According to DD-PBE0 on HSE06 geometries, gallium-site palladium in GaAs (gallium monoarsenide) (charge -1, spin 1, about C3v symmetry, nucleus: As with 4 Ga at 2.45 to 2.47 Å, 6.18 Å from the atom with the most spin, mean of 6 alike) (remark: the ground state is unsure; sensitive to the k-mesh; rough, as it's sensitive to the k-mesh) has a ⁷⁵As nuclear quadrupole coupling constant of -8.17 MHz.